Simulation summary

According to r2SCAN+rVV10//rev-vdW-DF2, NiO* dissociation to Ni* and O* on the Ni(111) surface (remark: the same calculation in rev-vdW-DF2 missed its lab check; the saddle has no imaginary mode on a rigid slab) has an E<sub>a</sub> from the adsorbed reactant of 0.12 eV.

According to ωB97X-D3(BJ), the encounter complex for gas-phase conversion of AlH(CH3)2 and AlCl3 into AlH(CH3)Cl and Al(CH3)Cl2 by ligand exchange (singlet) has an entropy difference ΔS vs. free reactants (298 K, 1 bar) of -167.1 J/(mol K), an Al-Al bond length, additional bond between the reaction partners of 2.78 Å, a Mayer bond order (MBO) of the additional Al···Al interaction between the reactants of 0.20, a length of the additional H-Al bond between the two reactants of 1.67 Å, a Mayer bond index of the additional H–Al bond joining the two reactants of 0.53 and a Hirshfeld charge of the first reactant fragment of 0.06 e.

At the transition-state theory on CCSD(T)//PBE0-D3(BJ) level, the gas-phase reaction SbH2(nPr) → SbH + C3H8 (remark: not checked against measurements; the products need a change of spin) shows a lg(k∞/s⁻¹) at T = 200 °C of -6.4, a lg(k∞/s⁻¹) at T = 300 °C of -2.9 and a lg(k∞/s⁻¹) at T = 400 °C of -0.4.

According to r2SCAN+rVV10, the etch step (*Si)3Si• + CH2F2(g) → (*Si)3SiF + CH2F(g) (the dangling bond taking F from CH2F2) on Si(111) with every top Si atom bearing a single F (1.15 nm² supercell) (remark: its electronic state is in doubt) has a zero-point correction to the activation barrier from the adsorbed state of -0.05 eV and a ΔZPE of the transition state relative to the separated reactants of -0.02 eV.

According to RPBE//rev-vdW-DF2, Al(hfac)(CH3) adsorbed on Rh(111) (hfac: hexafluoroacetylacetonate) (remark: the same calculation in rev-vdW-DF2 missed its lab check) has an energy of formation from Al(s), CH<sub>4</sub>(g), H<sub>2</sub>O(g), HF(g) and H<sub>2</sub>(g) of 9.97 eV.

At the LDA level, a CuInP2S6-type monolayer of CuInP2S6 in its polar form (the polar form is taken with its dipole pointing up, in an applied vertical field D/ε0, positive upward, atoms held fixed, steps are vacuum above minus below, without the applied field's own drop) (remark: not checked against measurements) shows a potential step at an applied field of -2 V/nm of -637.5 mV, a potential step at an applied field of -1 V/nm of -120.0 mV, a potential step at an applied field of -0.4 V/nm of 190.5 mV, a potential step at an applied field of 0 V/nm of 397.4 mV, a potential step at an applied field of 0.4 V/nm of 604.3 mV and a potential step at an applied field of 1 V/nm of 914.6 mV.

According to HSE06 on r2SCAN+rVV10 geometries, an isolated slab with 8 metal-atom layers built from bulk non-polar Pbcn HfO<sub>2</sub> in the (100) orientation (indices in the a, b, c = 4.9, 5.7, 5.2 Å setting, adsorbate-free) (remark: not checked against measurements; the k-mesh can miss a band edge) has a χ (bulk CBM, two-surface average) of 2.40 eV.

At the r²SCAN level, a freestanding (110) thin film (t = 1.12 nm) of Mo (Im-3m) (5 atomic planes, ordered array of 7.1 F adatoms per nm² on the upper surface, at 300 K, current flow in the [1-1-1] direction, resolved by projecting onto atom-centered spheres) shows a ballistic conductance projected onto the F adsorbate, normalized to the total of 1.0 %, a layer-resolved ballistic conductance fraction (layer 1 from the top) of 22.7 %, a layer-resolved ballistic conductance fraction (layer 2 from the top) of 14.3 %, a layer-resolved ballistic conductance fraction (layer 3 from the top) of 16.0 %, a layer-resolved ballistic conductance fraction (layer 4 from the top) of 14.5 % and a layer-resolved ballistic conductance fraction (layer 5 from the top) of 31.6 %.

At the LAK on r2SCAN geometries level, an O atom (bonded to 2 In and 1 Zn; 3.99 Å from the defect) at interstitial H (charge +1; as a hydroxyl; nearest metals In at 2.6 Å, In at 2.6 Å, Zn at 2.8 Å, Ga at 3.0 Å and Ga at 3.0 Å) in reduced-density amorphous InGaZnO<sub>4</sub> (ρ = 5.53 g cm⁻³) (remark: such values missed their lab check; a learned potential made the glass) shows an electric quadrupole coupling constant C_Q of the O-17 nucleus of 3.59 MHz.

According to PBE0-D3(BJ)//ωB97X-D3(BJ), the gas-phase dissociative ionization e⁻ + CHFI → CHF + I⁺ + 2 e⁻ (remark: not checked against measurements) has a thermochemical threshold at 0 K of 12.82 eV.

At the ωB97M-V//ωB97X-D3(BJ) level, dissociative electron attachment to gas-phase SnCl<sub>2</sub>(THF) yielding Cl and SnCl(THF)⁻ as a loosely bound ion–neutral complex (thf: tetrahydrofuran) (remark: not checked against measurements) shows a thermochemical threshold at 0 K of 3.18 eV.

According to rev-vdW-DF2, the reaction RuCl* + H* → Ru* + HCl* on Ru/Si-terminated CsCl-type RuSi(110) (remark: this method missed its lab check) has an activation barrier from reactants adsorbed at infinite separation of 1.56 eV.

According to LAK on r2SCAN geometries, an In atom (bonded to 4 O at 2.03 to 2.14 Å) in amorphous In<sub>2</sub>O<sub>3</sub> (pristine, quenched model 3) (remark: such values missed their lab check, which had only other elements; a learned potential made the glass) has a C_Q(¹¹⁵In) of -302 MHz.

According to rev-vdW-DF2, the band of the Ti-F stretch of F bonded to Ti (one mode per cell) on fluorinated anatase TiO2(101), with 5.2 terminal F and 5.2 bridging F per nm² (1.2 nm² surface cell) has an average interatomic distance in the bonds that stretch of 1.755 Å.

At the PBEsol on r2SCAN geometries level, substitutional Cu on the Pt site at the (111) intrinsic stacking fault in Pt (Fm-3m) (remark: not checked against measurements) shows a segregation energy at the site closest to the fault plane (negative = bound) of 0.033 eV and a segregation energy at the lowest-energy site near the fault (negative = bound) of -0.022 eV.

According to B2GP-PLYP-D3(BJ)//ωB97X-D3(BJ), the gas-phase dissociative electron attachment e⁻ + CH3CHF2 → CH3CHF⁻ + F (parent molecule: 1,1-difluoroethane) (remark: not checked against measurements) has a thermochemical threshold at 0 K of 5.11 eV.